First-principles data

We ran rev-vdW-DF2//r2SCAN+rVV10 on the reaction HfCpCl3 → Hf(C5H5)Cl2* + Cl* (HfCpCl3 = trichloro(cyclopentadienyl)hafnium) at a full inhibitor layer of butanethiol (bound by BuSH → C4H9S* + ½ H2; 6.1 per nm²), less one molecule per cell, on pristine W(110) (A = 1.48 nm² per cell) (remark: not checked against measurements; the inhibitors move aside, over an unknown barrier; the reference layer relaxed to a lower form) and found that its reaction energy (from the separated reactants to the adsorbed products) is 1.38 eV. When the reaction O-[C3H9Si]* + Co(iPr-amd)2 → O-Co(iPr-amd)* + [C3H9Si]iPr-amd (Co(iPr-amd)2 = bis(N,N'-diisopropylacetamidinato)cobalt) at a full inhibitor layer of (dimethylamino)trimethylsilane (bound by SiMe3(NMe2) + H* → SiC3H9* + C2H7N; 2.8 per nm²), less one molecule per cell, on amorphous SiO2 film surface with an areal OH density of 4.1/nm² (A = 1.45 nm² per cell) is calculated with rev-vdW-DF2//r2SCAN+rVV10 (remark: not checked against measurements; one patch of a glass that a learned potential made; the slab has a lower form), the reaction energy (from the separated reactants to the adsorbed products) is 2.09 eV. We ran HSE06-D3(BJ)//r2SCAN+rVV10 on the reaction [C4H9S]* + MoO2Cl2 → Cl* + [C4H9S]MoO2Cl at a full inhibitor layer of butanethiol (bound by BuSH + F* → C4H9S* + HF; 4.2 per nm²) on amorphous HfO2 with 6.7 × 10¹⁴ F atoms/cm² (A = 1.19 nm² per cell) (remark: not checked against measurements; one patch of a glass that a learned potential made; the slab has a lower form) and found that its reaction energy (from the separated reactants to the adsorbed products) is -1.03 eV and its reaction energy (from the separated reactants to the separated products) is 0.48 eV. We ran rev-vdW-DF2//r2SCAN+rVV10 on the reaction PH2(tBu) → PH(tBu)* + H* (PH2(tBu) = (tert-butyl)phosphine) on Cl-terminated Si0.5Ge0.5(100)-(2×1) (one Cl per dimer atom) (A = 1.22 nm² per cell) (remark: not checked against measurements; one random arrangement of the alloy) and found that its reaction energy (from the separated reactants to the adsorbed products) is 0.28 eV. We ran optB88-vdW//r2SCAN+rVV10 on the reaction Hf(NMe2)4 → C8H23HfN4* + H* (by C-H scission; Hf(NMe2)4 = tetrakis(dimethylamido)hafnium) at a full inhibitor layer of (dimethylamino)trimethylsilane (bound by SiMe3(NMe2) → SiC4H12N* + CH3*; 1.1 per nm²) on pristine W-terminated WC(0001) surface (A = 0.88 nm² per cell) (remark: not checked against measurements; other bonds change too) and found that its reaction energy (from the separated reactants to the adsorbed products) is -1.42 eV. When the reaction Ru(tmm)(CO)3 → Ru(tmm)(CO)2* + CO (Ru(tmm)(CO)3 = tricarbonyl(trimethylenemethane)ruthenium) at a full inhibitor layer of bis(dimethylamino)dimethylsilane (bound by SiMe2(NMe2)2 + H* → SiC4H12N* + C2H7N; 2.0 per nm²) on amorphous MoO3 with 4.1 OH per nm² (a model of molybdenum's native oxide) (1.46 nm² cell) is calculated with optB88-vdW//r2SCAN+rVV10 (remark: not checked against measurements; one patch of a glass that a learned potential made), the reaction energy (from the separated reactants to the adsorbed products) is 0.79 eV and the reaction energy (from the separated reactants to the separated products) is 0.93 eV. We ran optB88-vdW//r2SCAN+rVV10 on the reaction MoF6 → MoF4* + F* + F* at a full inhibitor layer of trimethoxy(propyl)silane (bound by Si(nPr)(OMe)3 → SiC5H13O2* + CH2O* + ½ H2; 2.0 per nm²) on pristine Mo(110) (A = 1.54 nm² per cell) (remark: not checked against measurements; the inhibitors move aside, over an unknown barrier) and found that its reaction energy (from the separated reactants to the adsorbed products) is -3.04 eV. When the reaction [C4H9S]* + Ru(tmm)(CO)3 → [C4H9S]Ru(tmm)(CO)2* + CO (Ru(tmm)(CO)3 = tricarbonyl(trimethylenemethane)ruthenium) at a full inhibitor layer of butanethiol (bound by BuSH → C4H9S* + H*; 4.4 per nm²) on bare NiSi(010) slab cut from the Pnma cell with b as its shortest edge (A = 1.13 nm² per cell) is calculated with r2SCAN+rVV10 (remark: not checked against measurements; the slab has a lower form), the reaction energy (from the separated reactants to the adsorbed products) is 1.35 eV and the reaction energy (from the separated reactants to the separated products) is 2.07 eV.